* 4H-SiC (space group P63mc), Pd on Si's site, 4H polytype, charge -1, spin 3/2, on the hexagonal site of Si, about C3v symmetry: DD-PBE0 on HSE06 geometries total spin-up minus spin-down population of the C atoms 1.67 electrons, total spin-up minus spin-down population of the Pd atoms 0.98 electrons, total spin-up minus spin-down population of the Si atoms 0.35 electrons